First-principles data

1. Ba1 O21 V8 (P-1), molybdenum atom occupying a vanadium lattice site (Mo<sub>V</sub>): the study of a defect in HSE06 (with r2SCAN's lattice and size correction) HSE06 donor ionization energy 0.60 eV, deepest defect level from the nearest band edge (HSE06) 0.60 eV
2. Bi4 S3 Te3 (R3m), tin atom occupying a bismuth lattice site (Sn<sub>Bi</sub>): the study of a defect in HSE06 (with r2SCAN+rVV10's lattice and size correction) HSE06 donor ionization energy 0.08 eV, E<sub>A</sub> − E<sub>VBM</sub> of the defect (HSE06) 0.68 eV, deepest defect level from the nearest band edge (HSE06) 0.08 eV
3. O19 Sr7 W4 (C2/m), rhodium atom occupying a strontium lattice site (Rh<sub>Sr</sub>): the study of a defect in HSE06 (with r2SCAN's lattice and size correction) HSE06 donor ionization energy 1.85 eV, E<sub>A</sub> − E<sub>VBM</sub> of the defect (HSE06) 2.72 eV, deepest defect level from the nearest band edge (HSE06) 1.85 eV
4. Bi10 Mo3 O24 (C2), germanium atom occupying a bismuth lattice site (Ge<sub>Bi</sub>): the study of a defect in HSE06 (with r2SCAN's lattice and size correction) HSE06 donor ionization energy 1.57 eV, E<sub>A</sub> − E<sub>VBM</sub> of the defect (HSE06) 2.42 eV, deepest defect level from the nearest band edge (HSE06) 1.57 eV